Computed values

When Ti2Cu3Al (P63/mmc) is calculated with HSE06, the density of states within about 0.4 eV of the Fermi level is 0.412 states/eV per atom, the spin polarisation near the Fermi level is -3.04 % and the largest spin moment on one atom is 1.306 μB.
We ran r2SCAN on the (110) surface of Fe2Al (I41/amd) (6.3 Å film) and found that its mean distance to the nearest neighbour is 2.475 Å, its distance between the film's outermost nuclei is 5.308 Å and its shortest distance between two atoms is 2.396 Å.
When the (1 1 0) surface of indium arsenate (I41/amd) (9.7 Å thick) is calculated with PBEsol, the surface energy is 0.66 J/m2.
We ran r2SCAN on the (11-20) surface of Mn4AuC2As (P-6m2) (7.4 Å film) and found that its mean distance to the nearest neighbour is 2.111 Å, its distance between the film's outermost nuclei is 7.000 Å and its shortest distance between two atoms is 1.911 Å.
When a neutral niobium-site vacancy in Nb2VW (P4/mmm) (32-atom supercell, elemental reference states) is calculated with r2SCAN+SOC (remark: not the ground state; doubtful: it includes the strain energy of another functional's geometry), the formation energy is 4.05 eV.
We ran PET-MAD-S 1.6 (machine-learned potential) on Cl substituting for Te (site 1 of 3) in NbW3S5Te3 (P3m1) (1 in 12) (remark: doubtful: it includes the strain energy of another functional's geometry) and found that its substitution energy is -0.48 eV.
We ran PET-OMat-S (machine-learned potential) on Sr4CrMoO8 (Cmmm) and found that its highest zone-centre vibration of the computed cell is 859.3 cm⁻¹ and its energy of mixing from Sr2MoO4 and Sr2CrO4 in the I4/mmm structure is -81.78 meV/atom.
We ran r2SCAN on a substitutional phosphorus impurity at the nickel site in nickel orthosilicate (Fd-3m) (1/8 substitution) and found that its net spin moment of the cell is 13 μB and its largest spin moment on one atom is 1.699 μB.
We ran HSE06 on Hf2ZrCrN4 (Pmmm) and found that its density of states within about 0.4 eV of the Fermi level is 0.230 states/eV per atom, its spin polarisation near the Fermi level is 0.93 %, its shear modulus (Hill average) is 172.7 GPa, its Young's modulus (Hill average) is 421.2 GPa, its largest spin moment on one atom is 2.931 μB and its Poisson's ratio (Hill average) is 0.219.
When a neutral native manganese interstitial in Ca5MnSe6 (C2/m) (supercell of 36 atoms) is calculated with r2SCAN, the theoretical widest gap near the Fermi level is 1.205 eV and the theoretical gap between filled and empty levels is 0.000 eV.
We ran PBEsol on Mn substituting for Cu in Cu3Sn (P63/mmc) (8.33% Mn) and found that its density of states within about 0.4 eV of the Fermi level is 0.327 states/eV per atom, its spin polarisation near the Fermi level is -6.61 %, its net spin moment of the cell is 3.276 μB and its largest spin moment on one atom is 3.164 μB.
When a neutral mercury-on-zinc antisite (next to 2 S and 2 Se) in HgZn3SSe3 (P1) (supercell of 32 atoms) is calculated with HSE06, the theoretical widest gap near the Fermi level is 1.437 eV and the theoretical gap between filled and empty levels is 1.437 eV.
We ran r2SCAN on Fe substituting for Mn in BaMnRhP2 (I-4m2) (1 in 5) and found that its lattice constant a is 3.928 Å, its lattice constant c is 12.40 Å, its mean distance from the doped site to its 4 nearest neighbours is 2.281 Å and its change in volume per atom is -0.231 %.
When a thin film exposing the (001) face of Cu2Al (approximately 11 Å thick, with In on the outermost Al sites) is calculated with HSE06, the density of states within about 0.2 eV of the Fermi level is 0.281 states/eV per atom.
When the (11-20) surface of La2PAs (R-3m) (8.5 Å film) is calculated with HSEsol (remark: doubtful: this k-mesh is coarse for a metal), the electron affinity is 3.14 eV.
When the (0 1 0) surface of BaSn2Te3 (C2/c) (9.9 Å thick) is calculated with LDA, the ionization energy is 4.19 eV.
When the (11-20) surface of NaCrSe2 (R3m) (5.6 Å thick) is calculated with SevenNet-0 (machine-learned potential), the surface energy is 0.55 J/m2.
When the (0001) surface of Ni3AuBi8 (R-3) (11.2 Å film) is calculated with HISS, the theoretical band gap is 0.00 eV.
We ran r2SCAN on a neutral cadmium-site vacancy (next to 4 Te) in Cd4Zn3Se2Te5 (R3m) (42-atom supercell, elemental reference states) and found that its formation energy is 2.34 eV.
We ran vdW-DF on the (0 1 0) surface of Sc2Fe2CSn2 (C2/m) (6.7 Å thick) and found that its net magnetic moment is 0.56 μB/atom.
When Ti5Nb4 (Fmmm) is calculated with HSE06, the density of states within about 0.4 eV of the Fermi level is 1.151 states/eV per atom.
We ran HSE06 on a neutral Sn vacancy (6-fold site) in Pt3Sn4 (R-3m) (28-atom cell) and found that its density of states within about 0.4 eV of the Fermi level is 0.294 states/eV per atom.
We ran r2SCAN on a neutral native tellurium interstitial in HgZn3Te4 (Pmm2) (supercell of 32 atoms) and found that its largest shift of a host atom is 1.535 Å.
When a neutral Ni vacancy (6-fold site) in AgNi5Te8 (I-4m2) (28-atom cell) is calculated with PBEsol, the density of states within about 0.4 eV of the Fermi level is 0.635 states/eV per atom.
When HgZn4Te5 (R3m) is calculated with PBEsol, the lowest optical phonon at the zone centre (negative if imaginary) is 20.68 cm⁻¹.
When the (110) surface of Mn5Fe2Ni3 (P4/mmm) (4.0 Å film) is calculated with HSE06 (remark: doubtful), the spin polarisation near the Fermi level is -30.31 %.
When the (100) surface of Cu4Zn4Al (I4/mmm) (7.8 Å film) is calculated with PBEsol (remark: doubtful), the density of states within about 0.2 eV of the Fermi level is 0.435 states/eV per atom.
We ran PET-OMAD-S (machine-learned potential) on a substitutional zirconium impurity at the tungsten site (site 2 of 3) in W3MoCrN5 (P3m1) (1/12 substitution) and found that its substitution energy is -3.49 eV.
When Sn6Ge2TeSe7 (I4/mmm) is calculated with B3LYP (remark: doubtful: it includes the strain energy of another functional's geometry), the energy of mixing from Sn3GeTe4 and Sn3GeSe4 in the P4/mmm structure is 2.719 meV/atom.
When the (1 0 0) surface of HgC4N2H4Br2 (C2/m) (11.9 Å thick) is calculated with r2SCAN, the distance between the film's outermost nuclei is 10.29 Å and the shortest distance between two atoms is 1.083 Å.
We ran r2SCAN on a substitutional tantalum impurity at the bismuth site in α-bismuth telluride (1/14 substitution) (remark: doubtful: it includes the strain energy of another functional's geometry) and found that its substitution energy is 0.94 eV.
When the (1 0 0) surface of CaRhP (I41md) (8.2 Å thick) is calculated with PBEsol, the surface energy is 1.24 J/m2.